DFT results

According to DFT (r2SCAN), K2SrSnTe4 (space group I-42m) (-0.75% uniaxial strain along [100]) has a strain energy Es of 0.186 meV atom⁻¹ and a uniaxial stress (tension positive) of -0.218 GPa.
According to DD-RSH-CAM, Cd3 Se3 Te1 Zn1 (space group No. 8) (under uniaxial strain of -0.75% in the [100] direction) has a calculated direct band gap of 1.754 eV.
At the DFT (PBEsol) level, Br2 Cl2 Cs2 F2 Se1 (space group No. 69) (remark: doubtful: the cell and its end members may not have kept one structure) shows a ΔH_mix relative to Cs₂SeF₂Cl₄ (I4/mmm) and Cs₂SeF₂Br₄ (I4/mmm) of 0.810 meV atom⁻¹.
According to DFT (PBEsol), Ba1 Cu1 F1 P1 (space group No. 129) (using the BaMnPF cell parameters) has a wavenumber of the lowest-lying optical phonon at the Brillouin zone centre (negative if imaginary) of 82.55 1/cm.
According to DFT (r2SCAN), Ge3 Ni4 Sn5 (space group No. 215) ([001] axis strained by +2.4%, remaining dimensions unchanged) has a wavenumber of the lowest-lying optical phonon at the Brillouin zone centre (negative if imaginary) of 54.43 1/cm.
At the DD-PBE0 level, Cd1 Rb2 Se4 Th1 (space group No. 10) shows a calculated band gap Eg of 2.62 eV.
According to PET-OMat-S+D3(BJ) (machine-learned potential), S1 Sc2 Se2 (space group No. 71) has a wavenumber of the lowest-lying optical phonon at the Brillouin zone centre (negative if imaginary) of 102.9 1/cm.
At the DFT (r2SCAN) level, Ca1 Cu1 Sr2 (space group No. 99) (using the Sr₂CaAu cell parameters) (remark: doubtful) shows a density of states N(E) averaged over approximately EF ± 0.2 eV of 0.936 states/eV per atom and a mean Fermi speed of 3.288 10⁵ m/s.
At the TASK level, C2S (Ca₂SiO₄) (space group No. 11) shows an electron effective mass m* of 0.79 m_e.
At the DFT (PBEsol) level, Cd2 Hg1 Mg2 Te5 (space group No. 44) (remark: doubtful) shows an average high-frequency dielectric constant of 8.111 and an isotropically averaged refractive index n(λ → ∞) of 2.848.
At the DFT (r2SCAN) level, Bi2 Ca1 Mg3 N6 (space group No. 1) (remark: doubtful) shows an average high-frequency dielectric constant of 6.558 and an isotropically averaged refractive index n(λ → ∞) of 2.561.
According to DFT (PBEsol), Co1 Ge2 Ni2 Pt1 (space group No. 99) has a V/N of 12.7 Å³ per atom.
At the HISS level, Ni2B (space group I4/mcm) (-2.4% uniaxial strain along [001]) shows a calculated band gap Eg of 0.00 eV. Experimentally, unstrained Ni2B (I4/mcm) has a band gap of 0 eV (metallic, no gap).
At the DFT (r2SCAN) level, Au1 Cu2 Nb3 Zn6 (space group No. 65) shows an E_f of -0.14 eV per atom.
At the DFT (PBEsol) level, Al1 La1 Pt2 Ti1 (space group No. 119) (remark: without LO-TO splitting) shows a highest Γ-point phonon frequency of 315 1/cm.
At the DFT (r2SCAN) level, Nb2O5 (space group C2/m) (remark: doubtful: a label or description may not fit the structure that was computed) shows a calculated band gap Eg of 2.98 eV. Experiment gives Nb2O5 (phase not stated) a band gap of 3.4 eV (approximate).
According to DFT (r2SCAN), Ca1 Ga2 Ni2 Sc1 (space group No. 164) (remark: without LO-TO splitting) has a highest Γ-point phonon frequency of 249 1/cm.
According to r2SCAN+SOC, Cu1 La2 Os1 Si6 (space group No. 38) has a V/N of 18.0 Å³ per atom.
At the PET-OMat-S (machine-learned potential) level, Ca1 La1 Rh2 (space group No. 123) shows a V/N of 21.8 Å³ per atom.
According to DFT (PBEsol), Cu2InGaW4O16 (space group C2) has a bulk modulus B of 148 GPa.
At the GW (G0W0 from r2SCAN) level, Ga2 Mg1 N4 Si1 (space group No. 121) shows a calculated direct band gap of 4.729 eV.
According to DFT (PBEsol), In2ScAsS3 (space group Cm) has a θD^el of 177.2 K.
At the DFT (r2SCAN) level, Ba2SrCu6Al3 (space group C2/m) shows a largest normal-mode wavenumber at the simulation cell's Brillouin-zone center of 317.9 1/cm and a ΔH_mix relative to BaCu₂Al (R-3m) and SrCu₂Al (R-3m) of 3.612 meV atom⁻¹.
According to PET-OMat-S (machine-learned potential), NbPd4 (space group I4/m) has an elastic stiffness constant C44 of 94.94 GPa, a νH of 0.346, a longitudinal sound velocity vl (polycrystalline) of 4.957 km/s, a transverse wave speed cT in a polycrystalline solid of 2.405 km/s and a θD^el of 321.8 K.